Simulation summary

With r2SCAN+rVV10, we obtain for a free-standing (010) film of 6 cation layers cut from non-polar orthorhombic (Pbcn) ZrO2 (indexed on a 5.0 × 5.6 × 5.2 Å cell, with 1 H2O taken up on each face per 26 Å² cell) (remark: not checked against measurements; the Pbcn crystal isn't quite a minimum; it may have no barrier to the lower form; only metastable) a surface stress f along the 5.03 Å cell axis (f > 0 for tension) of -0.20 N/m, a surface stress in the in-plane direction orthogonal to the 5.03 Å edge of the surface cell (positive values tensile) of -1.94 N/m and an unsigned shear surface stress along the cell's 5.03 Å side of 0.38 N/m.